Computed values

FeAlMoO4 (iron aluminum molybdenum oxide) (Imma, No. 74) / r2SCAN+U / calculated minimum vertical gap between the valence and conduction bands 2.65 eV
TaMnB (tantalum manganese boride) (Pnma, No. 62) / r²SCAN / E_form -0.54 eV per atom
CaAl2Te4 (calcium aluminum telluride) (I422, No. 97) / r2SCAN+rVV10 / net magnetic moment μ 0.00 μB/atom
Al2 B1 H12 Li3 (Pnma, No. 62) / r²SCAN / E_form -0.24 eV per atom
Pd-Au compound Pd8Au (I4/mmm, No. 139) / r²SCAN / maximum magnetic moment on an individual atom 0.33 Bohr magnetons / volume magnetization μ0M 0.21 T / spin polarization ratio at the Fermi energy (absolute value) 53 % / ferromagnetic stabilization energy relative to the lowest competing magnetic order 4 meV per magnetic atom
Zn2PdO3 (zinc palladium oxide) (P2/m, No. 10) / r²SCAN / E_form -1.22 eV per atom
K-Ra-Bi compound KRaBi (F-43m, No. 216) / r2SCAN+rVV10 / volume per atom 50.6 Å^3/atom
As2 P1 Si3 (Amm2, No. 38) / r²SCAN / E_form -0.12 eV per atom